crystal; space group; case; method; result; experiment
HgZnSe2; P3m1; -; DFT (LDA); bulk modulus 62 GPa; -
Ti2C (dititanium carbide); R-3m; -1.5% isotropic strain within the (10-10) plane; MACE-MPA-0 (machine-learned potential); "energy relative to the unstrained cell 5.388 meV/atom; mean in-plane stress, positive in tension -4.460 GPa"; -
ordered Hf0.5Zr0.5O2; Pc; +1.6% isotropic strain within the (001) plane; SCAN; hole mass (harmonic mean over directions) 1.649 m_e; -
chalcopyrite-type zinc germanium diphosphide; -; -3% isotropic strain within the (001) plane; DFT (r2SCAN); "lattice constant a 5.279 Å; lattice constant c 11.01 Å; density 4.329 g/cm³; mean distance to the nearest neighbour 2.316 Å; shortest distance from P to its first shell of neighbours 2.313 Å; longest distance from P to its first shell of neighbours 2.325 Å"; "unstrained ZnGeP2 (I-42d): density 4.162 g/cm³ (single crystal); unstrained ZnGeP2 (chalcopyrite, I-42d): a = 5.465, c = 10.771 Å"